amorphous SiO2 film on a monolayer of MoS2, O atom (bonded to 1 S at 1.57 Å and 1 Si at 1.69 Å with an angle of 148°; 0.0 Å from the defect's centre; 0.3 Å into the amorphous SiO2 from the interface) at an O dangling bond (backed by one Si) (charge +1; 0.3 Å into the amorphous SiO2 from the interface) in a stack; PBEsol ΔSCF on HSE06+D3(BJ) geometries (remark: atoms' shifts narrowly missed their lab check; one small model of the interface; atoms move off their sites); O 1s binding energy shift with respect to the same atom without the defect 1.16 eV; ΔEB^initial(O 1s) vs. the same atom without the defect 2.65 eV; final-state (screening) contribution to the O 1s binding energy shift relative to the same atom in the defect-free structure -1.49 eV
4H-CSi, oxygen incorporated on the carbon sublattice next to oxygen in an interstitial position, 4H polytype, charge 0, on the C site with 4 Si at 1.89 Å, atom: O with 2 Si at 1.62 Å, part of the defect, the higher in binding energy of 2 such; PBEsol ΔSCF on r2SCAN geometries (remark: such values missed their lab check); O 1s binding energy minus that of oxygen substituting for carbon in charge state +2 -3.07 eV
amorphous In-Ga-Zn oxide (In:Ga:Zn = 1:4:1), O atom (neighbours Ga at 1.86 Å (which has 5 O), Ga at 2.05 Å (5 O), In at 2.13 Å (5 O); 1.92 Å from the defect) at an O vacancy (charge +2; the missing O was bonded to 3 Ga; nearest metals Ga at 1.8 Å, Ga at 2.1 Å, Ga at 2.3 Å, In at 2.8 Å and Ga at 3.3 Å); LAK ΔSCF on r2SCAN geometries (remark: not checked against measurements; a learned potential made the glass; includes a lasting rearrangement of the glass; without the cell's charged background, about 0.2 eV higher per unit of positive charge); O 1s binding energy relative to the average for oxygen in the defect-free film -0.13 eV
Al2O3 on cation-terminated In0.5Ga0.5As(001), O atom (bonded to 3 Al at 1.72 to 1.86 Å; 1.7 Å into the amorphous Al2O3 from the interface) in a stack; HSE06 ΔSCF (remark: atoms' shifts narrowly missed their lab check; one small model of the interface; the alloy is an ordered stand-in); O 1s binding energy shift relative to the average inside the amorphous Al2O3 -1.15 eV
amorphous InGaZnO4 of low density (5.24 g/cm³), O atom (neighbours Ga at 1.89 Å (which has 4 O), In at 2.12 Å (3 O), In at 2.15 Å (5 O); 3.39 Å from the defect) at an O vacancy (charge 0; the missing O was bonded to 2 In and 2 Zn; nearest metals In at 1.5 Å, Zn at 2.3 Å, In at 2.3 Å, Zn at 3.3 Å and Ga at 3.4 Å); r2SCAN ΔSCF (remark: not checked against measurements; a learned potential made the glass); O 1s binding energy relative to the average for oxygen in the defect-free film -0.21 eV
zircon-type HfO4Si, vacant hafnium site next to hydrogen in an interstitial position, charge -3, atom: O with 1 H at 0.98 Å, 1 Si at 1.64 Å and 1 Hf at 2.25 Å, 1.0 Å from the defect; PBEsol ΔSCF on r2SCAN geometries (remark: such values missed their lab check); O 1s core-level shift relative to the perfect crystal 0.83 eV
bixbyite In2O3 (space group Ia-3), Sn on In's site next to a vacancy of In, charge -2, on the In site with 6 O at 2.18 Å and the In site with 6 O at 2.13 to 2.23 Å, atom: O with 1 Sn at 2.01 Å and 2 In at 2.08 to 2.19 Å, 2.0 Å from the defect; r2SCAN ΔSCF (remark: such values missed their lab check); O 1s core-level shift relative to the perfect crystal -0.96 eV; O 1s BE shift due to initial-state effects, relative to the perfect lattice -1.13 eV; screening contribution to the O 1s binding-energy shift with respect to the pristine crystal 0.17 eV
a-Al2O3-coated a-InGaZn4O7, O atom (bonded to 1 H at 0.96 Å, 2 Zn at 1.96 to 2.09 Å and 1 In at 2.22 Å; bonded to the added H; 2.9 Å into the amorphous InGaZn4O7 from the interface) at Si on Zn's site with added H (charge +3; 2.3 Å into the amorphous InGaZn4O7 from the interface) in a stack; r2SCAN ΔSCF on HSE06 geometries (remark: atoms' shifts narrowly missed their lab check; one small model of the interface; includes a wider rearrangement of the stack); O 1s binding energy shift with respect to the same atom without the defect 2.76 eV